Crystal & Symmetry & System & Functional & Remark & Result \\
\hline
Cu$_{2}$BeSiS$_{4}$(112) surface & I$\bar{4}$, tetragonal & against: water & HSE06, as a correction to r2SCAN+rVV10 & from the mean of two faces 0.9 eV apart; a learned potential puts a cut that couldn't be used 0.11 J/m² lower & ionization energy I from DFT-HSE06 7.07 eV; HSE06 electron affinity 4.08 eV \\
Cs$_{6}$SiTeF$_{8}$(110) surface & Fm$\bar{3}$m, cubic & - & HSE06, as a correction to r2SCAN+rVV10 & the crystal distorts in a learned potential & ionization energy I from DFT-HSE06 2.35 eV; HSE06 electron affinity -1.11 eV \\
CsGa(SeO$_{4}$)$_{2}$(0001) surface & P$\bar{3}$, trigonal & against: Si & HSE06, as a correction to r2SCAN+rVV10 & - & ionization energy I from DFT-HSE06 6.86 eV; HSE06 electron affinity 1.50 eV \\
foordite (SnNb$_{2}$O$_{6}$) & - & (100) surface plane, against: water & HSE06, as a correction to r2SCAN+rVV10 & - & ionization energy I from DFT-HSE06 5.48 eV; HSE06 electron affinity 3.02 eV \\
ordered Rb$_{0.5}$KNa$_{0.5}$Mg$_{3}$SnO$_{6}$(001) surface & C2/m, monoclinic & against: ZnO & HSE06, as a correction to r2SCAN+rVV10 & - & ionization energy I from DFT-HSE06 1.73 eV; HSE06 electron affinity -3.31 eV \\
Cs2GaAsS & C2/m & (100) surface & HSE06, as a correction to r2SCAN+rVV10 & about 0.8 eV less on a face of like energy & ionization energy I from DFT-HSE06 2.81 eV; electron affinity χ of the lowest-energy surface calculated with HSE06 0.16 eV \\
ordered Sb$_{2}$Se$_{2.25}$S$_{0.75}$(001) surface & P$\bar{1}$, triclinic & - & HSE06, as a correction to r2SCAN+rVV10 & - & ionization energy I from DFT-HSE06 5.35 eV; electron affinity χ of the lowest-energy surface calculated with HSE06 3.90 eV \\
Cd2O(OH)F & R-3m & (0001) surface & HSE06, as a correction to r2SCAN+rVV10 & - & ionization energy I from DFT-HSE06 8.43 eV; electron affinity χ of the lowest-energy surface calculated with HSE06 6.02 eV \\
LiCa2Mg12Ni4AlO20 & C2/m & (001) surface, against: Si & HSE06, as a correction to r2SCAN+U+rVV10 & - & ionization energy I from DFT-HSE06 4.91 eV; HSE06 electron affinity -0.10 eV \\
ordered Mg$_{0.5}$Zn$_{0.5}$SiP$_{2}$(110) surface & I$\bar{4}$, tetragonal & - & HSE06, as a correction to r2SCAN+rVV10 & from the mean of two faces 0.5 eV apart & ionization energy I from DFT-HSE06 5.91 eV; electron affinity χ of the lowest-energy surface calculated with HSE06 3.92 eV \\
RbLiO(001) surface & P4/nmm, tetragonal & - & HSE06, as a correction to r2SCAN+rVV10 & - & ionization energy I from DFT-HSE06 1.47 eV; HSE06 electron affinity -1.83 eV \\
GaAsO$_{4}$(110) surface & P2/c, monoclinic & - & HSE06, with the vacuum from r2SCAN+rVV10 & - & ionization energy I from DFT-HSE06 9.96 eV; electron affinity χ of the lowest-energy surface calculated with HSE06 6.22 eV \\
Cs2BeI4 & P21/m & (10-1) surface & HSE06, as a correction to r2SCAN+rVV10 & edges about 0.8 eV deeper on a face of like energy & ionization energy I from DFT-HSE06 5.69 eV; HSE06 electron affinity 0.72 eV \\
ordered W$_{0.5}$Mo$_{0.5}$S$_{2}$(001) surface & Pnma, orthorhombic & against: TiO2 & HSE06, with the vacuum from r2SCAN+rVV10 & - & ionization energy I from DFT-HSE06 5.60 eV; HSE06 electron affinity 4.06 eV \\
NiMo$_{3}$F$_{20}$(001) surface & P$\bar{1}$, triclinic & - & HSE06, as a correction to r2SCAN+U+rVV10 & about 0.7 eV less on a face of like energy & ionization energy I from DFT-HSE06 10.53 eV; electron affinity χ of the lowest-energy surface calculated with HSE06 7.80 eV \\
Zn$_{2}$SiO$_{4}$(21$\bar{3}$1) surface & R$\bar{3}$, rhombohedral & - & HSE06, as a correction to r2SCAN+rVV10 & about 0.6 eV more on a face of like energy & ionization energy I from DFT-HSE06 8.18 eV; electron affinity χ of the lowest-energy surface calculated with HSE06 3.30 eV \\
NaAgSc$_{2}$O$_{4}$(10$\bar{1}$) surface & P2/m, monoclinic & - & HSE06, as a correction to r2SCAN+rVV10 & from the mean of two faces 0.7 eV apart & ionization energy I from DFT-HSE06 5.07 eV; HSE06 electron affinity 1.38 eV \\
Rb$_{4}$Bi$_{2}$Si$_{2}$O$_{7}$(CO$_{3}$)$_{2}$(001) surface & C2, monoclinic & against: Si & HSE06, as a correction to r2SCAN+rVV10 & - & ionization energy I from DFT-HSE06 5.32 eV; HSE06 electron affinity 0.00 eV \\
CdBe$_{2}$Se$_{3}$(010) surface & Fdd2, orthorhombic & - & HSE06, as a correction to r2SCAN+rVV10 & - & ionization energy I from DFT-HSE06 6.24 eV; electron affinity χ of the lowest-energy surface calculated with HSE06 2.86 eV \\
Ca$_{3}$WO$_{6}$(11$\bar{2}$0) surface & R3, rhombohedral & against: GaN & HSE06, as a correction to r2SCAN & a learned potential puts a cut that couldn't be used 0.31 J/m² lower & ionization energy I from DFT-HSE06 7.39 eV; HSE06 electron affinity 2.30 eV \\
Gd2Hf2O7 & Fd-3m & (211) surface, against: SiC & HSE06, as a correction to r2SCAN & a learned potential puts a cut that couldn't be used 0.49 J/m² lower & ionization energy I from DFT-HSE06 6.63 eV; HSE06 electron affinity 1.63 eV \\
LiBaTeF(001) surface & P4/nmm, tetragonal & - & HSE06, as a correction to r2SCAN+rVV10 & a learned potential puts a cut that couldn't be used 0.08 J/m² lower & ionization energy I from DFT-HSE06 3.73 eV; HSE06 electron affinity 0.34 eV \\
M'-type GdTaO$_{4}$(010) surface & - & against: SiC & HSE06, as a correction to r2SCAN & - & ionization energy I from DFT-HSE06 8.53 eV; HSE06 electron affinity 2.88 eV \\
Cu2InBS4 & I-4 & (101) surface & HSE06, as a correction to r2SCAN+rVV10 & - & ionization energy I from DFT-HSE06 6.07 eV; electron affinity χ of the lowest-energy surface calculated with HSE06 3.58 eV \\
Nb2MoO8 & Cmcm & (100) surface & HSE06, as a correction to r2SCAN+rVV10 & about 1.0 eV less on a face of like energy; a learned potential puts a cut that couldn't be used 0.06 J/m² lower; the crystal distorts in a learned potential & ionization energy I from DFT-HSE06 8.78 eV; electron affinity χ of the lowest-energy surface calculated with HSE06 6.44 eV \\
CsInBr3 & P21/c & (010) surface, against: TiO2 & HSE06, as a correction to r2SCAN+rVV10 & about 0.8 eV less on a face of like energy & ionization energy I from DFT-HSE06 5.57 eV; HSE06 electron affinity 4.13 eV \\
YIrS$_{3}$(130) surface & Cmcm, orthorhombic & - & HSE06, as a correction to r2SCAN & - & ionization energy I from DFT-HSE06 5.19 eV; HSE06 electron affinity 3.66 eV \\
CsTbMgTe$_{3}$(010) surface & Cmcm, orthorhombic & against: Si & HSE06, as a correction to r2SCAN+rVV10 & 4f levels left out & ionization energy I from DFT-HSE06 3.45 eV; HSE06 electron affinity 1.10 eV \\
N$_{2}$H$_{8}$ThW$_{6}$S$_{20}$Br$_{14}$($\bar{1}$11) surface & P$\bar{1}$, triclinic & - & HSE06, as a correction to r2SCAN+rVV10 & about 0.7 eV more on a face of like energy & ionization energy I from DFT-HSE06 5.83 eV; HSE06 electron affinity 2.87 eV \\
argutite (GeO$_{2}$) & - & (100) surface plane & HSE06, as a correction to r2SCAN+rVV10 & - & ionization energy I from DFT-HSE06 9.58 eV; electron affinity χ of the lowest-energy surface calculated with HSE06 5.76 eV \\
CsZnAlTe$_{3}$(100) surface & P222$_{1}$, orthorhombic & - & HSE06, as a correction to r2SCAN+rVV10 & - & ionization energy I from DFT-HSE06 4.76 eV; electron affinity χ of the lowest-energy surface calculated with HSE06 2.54 eV \\
Cd(OH)Cl(10$\bar{1}$0) surface & P6$_{3}$mc, hexagonal & atoms: as cut & HSE06, as a correction to r2SCAN+rVV10 & - & ionization energy I from DFT-HSE06 8.52 eV; HSE06 electron affinity 4.47 eV \\